Relaxed structures from a DFT study of the reaction N2O* → NO* + N* on Mo(110) precovered with 8.9 Cl per nm²

They can include metastable forms and reference structures, such as a clean host or a free molecule. Learned potentials proposed many of the starting structures, and made any amorphous part.

A slab (Cl10Mo64), relaxed in rev-vdW-DF2 with the first 32 atoms held:
74
Lattice="10.9074 0 0 -3.6358 10.2836 0 0 0 22.5" pbc="T T F"
Mo 0 0 6
Mo 2.727 0 6
Mo 5.454 0 6
Mo 8.181 0 6
Mo -0.909 2.571 6
Mo 1.818 2.571 6
Mo 4.545 2.571 6
Mo 7.272 2.571 6
Mo -1.818 5.142 6
Mo 0.909 5.142 6
Mo 3.636 5.142 6
Mo 6.363 5.142 6
Mo -2.727 7.713 6
Mo 0 7.713 6
Mo 2.727 7.713 6
Mo 5.454 7.713 6
Mo 0.909 1.285 8.226
Mo 3.636 1.285 8.226
Mo 6.363 1.285 8.226
Mo 9.089 1.285 8.226
Mo 0 3.856 8.226
Mo 2.727 3.856 8.226
Mo 5.454 3.856 8.226
Mo 8.181 3.856 8.226
Mo -0.909 6.427 8.226
Mo 1.818 6.427 8.226
Mo 4.545 6.427 8.226
Mo 7.272 6.427 8.226
Mo -1.818 8.998 8.226
Mo 0.909 8.998 8.226
Mo 3.636 8.998 8.226
Mo 6.363 8.998 8.226
Mo 5.457 0.003 10.424
Mo 7.292 2.583 10.393
Mo 9.087 5.144 10.377
Mo -2.728 7.719 10.433
Mo 0.001 7.693 10.388
Mo -0.889 10.275 10.393
Mo 8.172 0.009 10.504
Mo 10.878 0.018 10.523
Mo 1.828 2.57 10.502
Mo 4.545 2.552 10.456
Mo 9.996 2.573 10.466
Mo 0.908 5.132 10.481
Mo 6.361 5.146 10.451
Mo 3.619 5.157 10.548
Mo 2.716 7.72 10.494
Mo 5.436 7.722 10.54
Mo 6.493 1.405 12.531
Mo 8.22 3.85 12.517
Mo -0.916 6.401 12.498
Mo 0.755 8.938 12.532
Mo 1.041 1.203 12.586
Mo 2.748 3.829 12.65
Mo -1.86 9.015 12.618
Mo 6.361 8.999 12.636
Mo 3.664 1.268 12.67
Mo -0.057 3.889 12.669
Mo 5.442 3.874 12.669
Mo 4.55 6.428 12.655
Mo 7.343 6.404 12.684
Mo 1.772 6.458 12.844
Mo 3.525 9.03 12.752
Mo 9.105 1.355 12.882
Cl 1.837 10.266 14.394
Cl 0.081 7.467 14.548
Cl -0.044 1.93 14.638
Cl 7.65 2.577 14.605
Cl 3.969 2.825 14.62
Cl 1.42 4.658 14.592
Cl 5.942 5.48 14.564
Cl 7.783 8.147 14.578
Cl 5.127 9.828 14.625
Cl 3.323 7.271 14.659
